Ba6FeCoC8 [P-1] by r2SCAN -> near-Fermi-level density of states (DOS, window half-width ≈ 0.4 eV) 0.382 states/eV per atom, spin polarisation of the electronic states near the Fermi level -14.36 %, maximum local spin moment 1.781 μB
ZrNi2Ge3 [I4/mmm] by PBEsol -> near-Fermi-level density of states (DOS, window half-width ≈ 0.4 eV) 0.410 states/eV per atom
Ge9Si2C [P3m1] by PBEsol -> near-Fermi-level density of states (DOS, window half-width ≈ 0.4 eV) 0.118 states/eV per atom
La3TiAl2O9 [P-3m1] by PBEsol -> near-Fermi-level density of states (DOS, window half-width ≈ 0.4 eV) 0.326 states/eV per atom, spin polarisation of the electronic states near the Fermi level 47.09 %, maximum local spin moment 0.584 μB